First-principles data

We ran r2SCAN on MnPtReO7 (No. 12) and found that its mass per unit volume is 7.35 g/cc, its E_hull (compound itself excluded from the hull) is 100 meV per atom and its E_coh per atom is 5.04 eV per atom.
When BaCu2Cd(CN)6 (No. 1) is calculated with r2SCAN, the mass per unit volume is 2.77 g/cc, the E_hull (compound itself excluded from the hull) is 322 meV per atom and the E_coh per atom is 5.25 eV per atom.